DFT results

Formula, System, Theory, Remark, ΔH_rxn at 298 K [kJ mol⁻¹]
gas-phase protolysis Ru(EtCp)(dmpd) + HI → Ru(dmpd)I + EtCpH, "EtCpH: 1-ethylcyclopentadiene, dmpd: 2,4-dimethylpentadienyl", PBE0-D3(BJ)//ωB97X-D3(BJ), the same calculation in ωB97M-V missed its lab check on transition metals' reaction enthalpies, 119.2